formula & system & theory & remark & result \\
\hline
oxygen vacancy in amorphous InGaZnO4 (cooling rate 3 K/ps) & mean across sites & HISS + transition-state theory with r2SCAN prefactors & a learned potential made the glass; not checked against measurements & log10 of the lowest-barrier hop's rate per second (charge +2, the vacancy moves, at 100 °C) 2.7; log10 of the lowest-barrier hop's rate per second (charge +2, the vacancy moves, at 250 °C) 5.6; log10 of the lowest-barrier hop's rate per second (charge +2, the vacancy moves, at 400 °C) 7.3 \\
O vacancy with two H inside, in amorphous InGaZnO (cation ratio In:Ga:Zn = 1:1:4) & mean across sites & r2SCAN + transition-state theory & a learned potential made the glass; not checked against measurements & log10 of the lowest-barrier hop's rate per second (charge 0, H moves among the metals, at 100 °C) 2.7; log10 of the lowest-barrier hop's rate per second (charge 0, H moves among the metals, at 250 °C) 5.5; log10 of the lowest-barrier hop's rate per second (charge 0, H moves among the metals, at 400 °C) 7.1 \\
an O vacancy holding one H in amorphous In-Zn oxide (In:Zn = 1:2) & mean over sites & DD-PBE0 + transition-state theory with r2SCAN prefactors & a learned potential made the glass; not checked against measurements; in r2SCAN it would probably ionise first at some sites & log10 of the lowest-barrier hop's rate per second (charge +1, H moves among the metals, at 100 °C) -8.5; log10 of the lowest-barrier hop's rate per second (charge +1, H moves among the metals, at 250 °C) -2.2; log10 of the lowest-barrier hop's rate per second (charge +1, H moves among the metals, at 400 °C) 1.3 \\
H interstitial in amorphous In-Zn-O (In:Zn = 1:5) & mean across sites & DD-PBE0 + transition-state theory with r2SCAN prefactors & a learned potential made the glass; not checked against measurements; in r2SCAN it would probably ionise first at some sites; a larger cell would probably lower r2SCAN's barrier at some sites & log10 of the lowest-barrier hop's rate per second (charge -1, H moves among the metals, at 100 °C) 0.1; log10 of the lowest-barrier hop's rate per second (charge -1, H moves among the metals, at 250 °C) 3.9; log10 of the lowest-barrier hop's rate per second (charge -1, H moves among the metals, at 400 °C) 6.0 \\
interstitial H in amorphous In-Ga-Zn oxide (In:Ga:Zn = 1:4:1) & mean over sites & HSE06 (relaxed in HSE06) + transition-state theory with r2SCAN prefactors & a learned potential made the glass; not checked against measurements & log10 of the lowest-barrier hop's rate per second (charge +1, the proton moves to another O, at 100 °C) 4.8; log10 of the lowest-barrier hop's rate per second (charge +1, the proton moves to another O, at 250 °C) 7.1; log10 of the lowest-barrier hop's rate per second (charge +1, the proton moves to another O, at 400 °C) 8.4 \\
V_O-2H complex in a-InGaO with In:Ga = 2:1 & mean across sites & r2SCAN + transition-state theory & a learned potential made the glass; not checked against measurements; in r2SCAN it would probably ionise first at most sites & log10 of the lowest-barrier hop's rate per second (charge 0, H moves among the metals, at 100 °C) 0.9; log10 of the lowest-barrier hop's rate per second (charge 0, H moves among the metals, at 250 °C) 4.4; log10 of the lowest-barrier hop's rate per second (charge 0, H moves among the metals, at 400 °C) 6.4 \\
V_O-2H complex in a-InGaO with In:Ga = 1:5 & mean across sites & HSE06 + transition-state theory with r2SCAN prefactors & a learned potential made the glass; not checked against measurements & log10 of the lowest-barrier hop's rate per second (charge 0, from two H on metals to one H on metal and a hydroxyl, at 100 °C) -1.6; log10 of the lowest-barrier hop's rate per second (charge 0, from two H on metals to one H on metal and a hydroxyl, at 250 °C) 2.5; log10 of the lowest-barrier hop's rate per second (charge 0, from two H on metals to one H on metal and a hydroxyl, at 400 °C) 4.9 \\
hydrogen interstitial defect in amorphous In-Ga-Zn oxide of metal composition In:Ga:Zn = 5:1:3 & mean across sites & HISS + transition-state theory with r2SCAN prefactors & a learned potential made the glass; not checked against measurements; in r2SCAN it would probably ionise first at some sites; a larger cell would probably lower r2SCAN's barrier at some sites & log10 of the lowest-barrier hop's rate per second (charge -1, H moves among the metals, at 100 °C) 2.1; log10 of the lowest-barrier hop's rate per second (charge -1, H moves among the metals, at 250 °C) 5.2; log10 of the lowest-barrier hop's rate per second (charge -1, H moves among the metals, at 400 °C) 7.0 \\